DFT results

Q: What does DFT-r2SCAN give for Ni at the Σ5 (001) twist GB in fcc Cu (one solute atom per 0.64 nm²) (remark: this method missed its lab check)?
A: The segregation energy at the most stable site, relative to a substitutional site in bulk Cu (negative = favorable segregation) is 0.01 eV.